| compound | symmetry | theory | result |
|---|---|---|---|
| CoH10As4O16 | P-1 | r2SCAN+U+rVV10 | electrons per atom (filled shells, As 4p) 1.2; band centre from the valence band top (filled shells, As 4p) -6.05 eV; electrons per atom (filled shells, O 2p) 5.0; band centre from the valence band top (filled shells, O 2p) -3.83 eV |
| La3In2Al | P-3m1 | r²SCAN | electrons per atom (filled shells, La 5d) 2.2; band centre from the Fermi level (filled shells, La 5d) -1.78 eV; electrons per atom (filled shells, La 4f) 0.1; band centre from the Fermi level (filled shells, La 4f) -1.00 eV; electrons per atom (filled shells, In 5s) 1.2; band centre from the Fermi level (filled shells, In 5s) -5.39 eV |
| YPSe2S2 | P-1 | r2SCAN+rVV10 | electrons per atom (filled shells, Y 4d) 1.7; electrons per atom (filled shells, P 3p) 2.9; electrons per atom (filled shells, Se 4p) 4.4; band centre from the valence band top (filled shells, Se 4p) -2.25 eV; electrons per atom (filled shells, S 3p) 4.5; band centre from the valence band top (filled shells, S 3p) -2.96 eV |
| MgTi2Ga2 | P4/mbm | r²SCAN | electrons per atom (filled shells, Ti 3d) 3.0; band centre from the Fermi level (filled shells, Ti 3d) -1.56 eV; electrons per atom (filled shells, Ga 4s) 1.2; band centre from the Fermi level (filled shells, Ga 4s) -7.05 eV; electrons per atom (filled shells, Ga 4p) 2.8; band centre from the Fermi level (filled shells, Ga 4p) -2.91 eV |
| Sc2RhGa3 | P63/mmc | r²SCAN | electrons per atom (filled shells, Ga 4p) 2.4; band centre from the Fermi level (filled shells, Ga 4p) -3.63 eV |
| LaScSb2 | R-3m | r2SCAN+rVV10 | electrons per atom (filled shells, La 5d) 2.0; electrons per atom (filled shells, La 4f) 0.2; band centre from the Fermi level (filled shells, La 4f) -1.38 eV; electrons per atom (filled shells, Sc 3d) 1.7; band centre from the Fermi level (filled shells, Sc 3d) -1.80 eV; electrons per atom (filled shells, Sb 5s) 1.6 |
| cubic La2O3 | Ia-3 | r²SCAN | electrons per atom (filled shells, La 5d) 1.2; band centre from the valence band top (filled shells, La 5d) -1.58 eV; electrons per atom (filled shells, La 4f) 0.2; band centre from the valence band top (filled shells, La 4f) -0.75 eV; electrons per atom (filled shells, O 2p) 4.8; band centre from the valence band top (filled shells, O 2p) -1.10 eV |
| TiV3(PO4)6 | R3 | r2SCAN+U | electrons per atom (filled shells, O 2p) 4.9; band centre from the valence band top (filled shells, O 2p) -3.98 eV |
| Ca2Rh3PdGe4 | P-4m2 | r²SCAN | electrons per atom (filled shells, Ge 4p) 2.9; band centre from the Fermi level (filled shells, Ge 4p) -3.56 eV |
| Y5Ru2Sn | I4/mcm | r²SCAN | electrons per atom (filled shells, Sn 5p) 3.3; band centre from the Fermi level (filled shells, Sn 5p) -2.18 eV |
| Cr4Mn5Al | P4/mmm | r²SCAN | electrons per atom (filled shells, Cr 3d) 5.1; band centre from the Fermi level (filled shells, Cr 3d) -2.75 eV; electrons per atom (filled shells, Mn 3d) 5.5; band centre from the Fermi level (filled shells, Mn 3d) -3.60 eV; electrons per atom (filled shells, Al 3p) 2.7; band centre from the Fermi level (filled shells, Al 3p) -3.80 eV |
| Sr2LaRuO6 | P21/c | r²SCAN | electrons per atom (filled shells, O 2p) 5.0; band centre from the valence band top (filled shells, O 2p) -2.29 eV |
| BiAlOsO6 | P312 | r²SCAN | electrons per atom (filled shells, Os 5d) 5.1; band centre from the Fermi level (filled shells, Os 5d) -5.30 eV; electrons per atom (filled shells, O 2p) 4.9; band centre from the Fermi level (filled shells, O 2p) -4.22 eV |
| Ca2Pt3Ga | R-3m | r²SCAN | electrons per atom (filled shells, Pt 5d) 9.2; band centre from the Fermi level (filled shells, Pt 5d) -3.41 eV; electrons per atom (filled shells, Ga 4s) 1.4; band centre from the Fermi level (filled shells, Ga 4s) -7.04 eV; electrons per atom (filled shells, Ga 4p) 2.6; band centre from the Fermi level (filled shells, Ga 4p) -3.63 eV |
| LaScTiIr2 | I-4m2 | r²SCAN | electrons per atom (filled shells, La 5d) 2.1; band centre from the Fermi level (filled shells, La 5d) -2.60 eV; electrons per atom (filled shells, La 4f) 0.2; band centre from the Fermi level (filled shells, La 4f) -2.24 eV; electrons per atom (filled shells, Sc 3d) 1.9; band centre from the Fermi level (filled shells, Sc 3d) -2.45 eV |
| CuMn5Te8 | F-43m | r2SCAN+rVV10 | electrons per atom (filled shells, Te 5p) 4.7; band centre from the Fermi level (filled shells, Te 5p) -3.00 eV |
| NiPdAgIn | F-43m | r²SCAN | electrons per atom (filled shells, In 5s) 1.2; band centre from the Fermi level (filled shells, In 5s) -6.34 eV; electrons per atom (filled shells, In 5p) 2.4; band centre from the Fermi level (filled shells, In 5p) -3.50 eV |
| Ni3OF5 | P21 | r2SCAN+U | electrons per atom (filled shells, Ni 3d) 8.1; band centre from the valence band top (filled shells, Ni 3d) -2.47 eV; electrons per atom (filled shells, O 2p) 4.8; band centre from the valence band top (filled shells, O 2p) -3.02 eV; electrons per atom (filled shells, F 2p) 5.7; band centre from the valence band top (filled shells, F 2p) -3.84 eV |
| BaMg2RuGa | P4/mmm | r²SCAN | electrons per atom (filled shells, Ga 4p) 2.7; band centre from the Fermi level (filled shells, Ga 4p) -1.78 eV |
| Sr4Ni | Pm-3m | r²SCAN | electrons per atom (filled shells, Ni 3d) 9.2; band centre from the Fermi level (filled shells, Ni 3d) -1.23 eV |
| Ba8RhPt2Ag | P2/m | r²SCAN | electrons per atom (filled shells, Ag 4d) 9.9; band centre from the Fermi level (filled shells, Ag 4d) -5.17 eV |
| Pd8Sn2Sb | Immm | r²SCAN | electrons per atom (filled shells, Pd 4d) 9.4; band centre from the Fermi level (filled shells, Pd 4d) -3.02 eV; electrons per atom (filled shells, Sn 5s) 1.3; band centre from the Fermi level (filled shells, Sn 5s) -8.25 eV; electrons per atom (filled shells, Sn 5p) 2.6; band centre from the Fermi level (filled shells, Sn 5p) -3.93 eV |
| Sc6Pt2C | P21/c | r²SCAN | electrons per atom (filled shells, Sc 3d) 1.8; band centre from the Fermi level (filled shells, Sc 3d) -1.94 eV; electrons per atom (filled shells, Pt 5d) 9.0; band centre from the Fermi level (filled shells, Pt 5d) -3.73 eV; electrons per atom (filled shells, C 2p) 3.5; band centre from the Fermi level (filled shells, C 2p) -2.67 eV |
| PtAg6Au8 | R-3 | r²SCAN | electrons per atom (filled shells, Pt 5d) 9.3; band centre from the Fermi level (filled shells, Pt 5d) -2.45 eV; electrons per atom (filled shells, Ag 4d) 9.9; band centre from the Fermi level (filled shells, Ag 4d) -4.48 eV; electrons per atom (filled shells, Au 5d) 9.8; band centre from the Fermi level (filled shells, Au 5d) -4.23 eV |
| La2Ag2Zn3 | C2/m | r²SCAN | electrons per atom (filled shells, Zn 3d) 10; band centre from the Fermi level (filled shells, Zn 3d) -7.34 eV |
| C20H16Cd2N10O16 | P-1 | r2SCAN+rVV10 | electrons per atom (filled shells, N 2p) 2.8; band centre from the valence band top (filled shells, N 2p) -5.55 eV; electrons per atom (filled shells, H 1s) 0.6; band centre from the valence band top (filled shells, H 1s) -6.37 eV |
| RbKBe2Cl6 | C2/c | r2SCAN+rVV10 | electrons per atom (filled shells, Rb 4p) 6.0; band centre from the valence band top (filled shells, Rb 4p) -8.18 eV; electrons per atom (filled shells, K 3p) 6.0; band centre from the valence band top (filled shells, K 3p) -11.12 eV; electrons per atom (filled shells, Cl 3p) 5.5; band centre from the valence band top (filled shells, Cl 3p) -1.26 eV |
| Ni5Ir | P-62m | r²SCAN | electrons per atom (filled shells, Ni 3d) 8.8; band centre from the Fermi level (filled shells, Ni 3d) -2.32 eV; electrons per atom (filled shells, Ir 5d) 8.0; band centre from the Fermi level (filled shells, Ir 5d) -3.82 eV |
| C13H14F2N6O2 | P-1 | r2SCAN+rVV10 | electrons per atom (filled shells, N 2p) 3.4; band centre from the valence band top (filled shells, N 2p) -4.11 eV; electrons per atom (filled shells, F 2p) 5.3; band centre from the valence band top (filled shells, F 2p) -5.60 eV |
| C10H18MnN4O10 | C2/m | r2SCAN+U+rVV10 | electrons per atom (filled shells, N 2p) 3.0; band centre from the valence band top (filled shells, N 2p) -4.68 eV; electrons per atom (filled shells, H 1s) 0.4; band centre from the valence band top (filled shells, H 1s) -7.69 eV; electrons per atom (filled shells, Mn 3d) 5.2; band centre from the valence band top (filled shells, Mn 3d) -2.33 eV |
| Rh2SiSb | P21/m | r²SCAN | electrons per atom (filled shells, Rh 4d) 8.4; band centre from the Fermi level (filled shells, Rh 4d) -3.07 eV; electrons per atom (filled shells, Si 3p) 2.6; band centre from the Fermi level (filled shells, Si 3p) -3.98 eV; electrons per atom (filled shells, Sb 5s) 1.6; band centre from the Fermi level (filled shells, Sb 5s) -10.24 eV |
| Sr2Pd4GaSb3 | P-4m2 | r²SCAN | electrons per atom (filled shells, Pd 4d) 9.4; band centre from the Fermi level (filled shells, Pd 4d) -3.34 eV; electrons per atom (filled shells, Ga 4s) 1.4; band centre from the Fermi level (filled shells, Ga 4s) -6.17 eV; electrons per atom (filled shells, Ga 4p) 2.2; band centre from the Fermi level (filled shells, Ga 4p) -2.79 eV |